Q: What does RPBE give for Ru transport along the coincidence interface of Rh(111) with α-Al2O3(0001), Al-terminated (3:1 supercell match, relative rotation 30°, with the strain (-2.2% and -2.2%) applied to Al2O3) (remark: the same calculation in r2SCAN missed its lab check; an idealized interface; not relaxed in its magnetic state; the cell's two interfaces act on each other across the thin layer)?
A: The energy of the pair of substitutional Ru and a vacancy on Rh sites above the most stable state of Ru there is 0.89 eV.

Q: What does PBEsol give for lateral Ru diffusion within the coincidence-lattice interface of Rh(111) on Ti-terminated TiN(111) (16:13 supercell match, relative rotation 13.9°, with the strain (-0.4% and -0.4%) applied to TiN) (remark: the same calculation in r2SCAN missed its lab check; an idealized interface; metastable, as the host can rebuild around the defect)?
A: The energy of the pair of substitutional Ru and a vacancy on Rh sites above the most stable state of Ru there is 1.49 eV.